Calculated properties

Co2 Si2 Zr1 [I4/mmm], indium substituting for silicon, site fraction 1/10 | GGA-PBEsol | substitution energy: 3.15 eV